ordered Sc<sub>0.8</sub>Al<sub>0.2</sub>N [I4/m]; DFT-PBEsol; computed minimum vertical band gap: 1.046 eV